Task: estimate the DFT-HSE06 result for Mg2AsCl [R3m] (on the lattice of Mg2PCl).
Answer: calculated band gap 0.59 eV